{"formula": "Hf(OiPr)4 adsorbed on amorphous SiO2 with 4.1 Si-CH3 per nm²", "case": "coverage 0.34 per nm², reacted: split into HfC9H21O3 (on O) and C3H7O (on Si), 1 Hf-O bond opened", "xc": "rev-vdW-DF2//r2SCAN+rVV10", "remark": "not checked against measurements; one small patch, and a learned potential made the glass; counts from the monomer, though the vapour can be largely dimers; other products may be lower", "reaction energy for chemisorption from the gas, with reaction at the surface (negative = exothermic) [eV]": -1.43}
{"formula": "PH3 on the bare molybdenum (110) surface", "case": "coverage 0.89 per nm², reacted: split into P (on Mo) and 3 × H (on Mo), 3 P-H bonds opened", "xc": "RPBE", "remark": "the same calculation in r2SCAN+rVV10 missed its lab check; other products may be lower", "reaction energy for chemisorption from the gas, with reaction at the surface (negative = exothermic) [eV]": -3.76}